Relaxed structures from a DFT study of the aqueous cleavage of the Hf-O bond of Hf(OH)F2-OHf(OH)3 (a cluster model of HfO2) by acid hydrolysis with H3O⁺; 3 further explicit waters, hydrolysis

They can include metastable forms and fragments. Learned potentials proposed many of the starting structures.

The reactants' complex (2 F, 13 H, 2 Hf and 9 O atoms, charge +1, singlet), relaxed in B3LYP-D4 in a continuum of water:
26
pbc="F F F"
O -0.373 1.623 -1.004
Hf 0.189 -0.112 -1.926
O -1.359 -1.01 -2.783
O 1.1 0.645 -3.478
O -0.299 -1.073 -0.037
Hf 0.492 -0.839 1.946
O 2.281 -1.33 1.118
F -0.119 -2.608 2.57
F 1.189 -0.26 3.711
O 2.062 -1.143 -1.431
O -1.566 -0.087 2.456
O -2.626 1.384 0.567
O 0.695 1.317 1.382
H -0.26 2.473 -1.456
H -1.521 -1.028 -3.737
H 1.747 0.931 -4.13
H 3.138 -1.114 1.516
H 0.303 1.574 0.491
H 2.27 -1.253 -0.434
H 2.874 -0.872 -1.888
H -3.328 0.929 0.076
H -2.223 -0.697 2.828
H -2.031 0.468 1.748
H -1.884 1.493 -0.079
H 0.456 2.007 2.021
H -1.207 -1.418 -0.05

The products' complex (2 F, 13 H, 2 Hf and 9 O atoms, charge +1, singlet), relaxed in B3LYP-D4 in a continuum of water:
26
pbc="F F F"
O -1.331 1.498 -0.044
Hf 0.447 1.832 0.885
O 1.137 0.121 1.705
O 1.516 1.572 -0.821
O 1.173 3.585 1.476
Hf -0.11 -2.282 -1.637
O -1.628 -3.471 -1.25
F 1.326 -3.648 -1.605
F -0.268 -2.267 -3.613
O -0.936 2.119 2.71
O -0.054 -1.877 0.543
O -1.26 -0.39 -1.778
O 1.631 -0.886 -1.593
H -2.193 1.68 0.357
H 1.397 0.005 2.631
H 1.643 2.228 -1.522
H -2.104 -3.965 -0.572
H 1.589 0.096 -1.32
H -0.556 2.44 3.544
H -1.567 1.419 2.945
H 0.439 -1.132 1.023
H -0.796 -2.151 1.103
H -1.41 0.022 -2.643
H -1.317 0.349 -1.074
H 2.516 -1.212 -1.367
H 0.716 4.316 1.915

The reactants' complex (2 F, 13 H, 2 Hf and 9 O atoms, charge +1, singlet), relaxed in B3LYP-D4 in a continuum of water:
26
pbc="F F F"
O 0.151 1.963 -0.73
Hf 0.31 0.083 -1.468
O -1.924 0.001 -2.023
O 0.589 0.403 -3.389
O -0.515 -0.713 0.362
Hf -0.153 -0.312 2.462
O 1.975 -0.28 1.752
F 0.69 0.227 4.186
F -0.113 -2.256 2.853
O 2.222 -0.195 -0.814
O -2.049 -0.043 2.968
O 0.247 -2.146 -2.042
O -0.059 1.848 1.837
H 0.368 2.788 -1.186
H -2.222 0.48 -2.814
H 0.31 0.248 -4.298
H 2.627 0.286 2.193
H -0.769 2.423 2.162
H 2.172 -0.258 0.753
H 2.815 -0.857 -1.197
H -0.077 -2.405 -2.92
H -2.668 0.696 3.018
H -2.594 0.154 -1.336
H -0.101 -2.8 -1.413
H 0.018 2.001 0.834
H -1.252 -1.334 0.248
